YSc2GaN (yttrium scandium gallium nitride) (P4/mmm) was studied in r2SCAN, where its theoretical band gap equals 0.00 eV.